When Sn3Si5 [Pmm2] is calculated with GFN1-xTB (tight binding), the shear modulus (Hill average) is 25.96 GPa, the Young's modulus (Hill average) is 69.77 GPa, the Poisson's ratio (Hill average) is 0.344, the Vickers hardness (empirical estimate) is 3.920 GPa, the longitudinal speed of sound in a polycrystal is 5.194 km/s and the transverse speed of sound in a polycrystal is 2.533 km/s.